First-principles data

Crystal  Space group  Case  experiment  Method  Vacuum work function [eV]
InZnHfSc  P4mm  (110) surface plane, 8.9 Å film  -  vdW-DF3-opt1  3.9
SiC  Amm2  (010) surface plane, 9.4 Å film  SiC (6H, P63mc): work function = 4.7 eV (300 K, n-type)  r2SCAN+rVV10  4.6